Simulation summary

Task: estimate the hybrid DFT (HSE06) result for Pt₂NiF₈ [C2/m].
Answer: calculated direct band gap 2.92 eV

Q: What does r2SCAN+U give for ZnFeF4 [Cmmm]?
A: The magnetic moment per atom is 0.0 Bohr magnetons per atom.

Q: What does DFT (r2SCAN) give for SnHgGeO₅ [C2/c]?
A: The energy above hull (E_hull) is 14 meV/atom, the cohesive energy Ec is 4.20 eV/atom, the crystal density is 7.32 g/cm^3 and the formation energy per atom including spin-orbit coupling is -1.462 eV/atom.

Task: estimate the DFT (r2SCAN) result for LaIrIn4 [Cmcm].
Answer: compression modulus 80 GPa

Task: estimate the DFT (r2SCAN) result for CuIr₂La₂ [C2/c].
Answer: CIELAB lightness L* 77, colour parameter a* 0.00, b* value 1 and CIELAB chroma C* 1

Task: estimate the r2SCAN+rVV10 result for SbXe₂F₉ [Cc].
Answer: electric field gradient Vzz at Sb -1.75 ×10²¹ V/m², quadrupole asymmetry parameter for antimony 0.73, abs(CQ) for Sb 22.9 MHz and highest Sb NQR frequency 6.34 MHz

Q: What does DFT (r2SCAN) give for CdPaPuO6 [P42nm]?
A: The valence-band separation Ev1 − Ev2 within the VBM spin channel is 0.00 eV.

Q: What does DFT (r2SCAN) give for Ir₄Ta₃Ti [P4/mmm]?
A: The DOS at EF is 0.67 per eV per atom.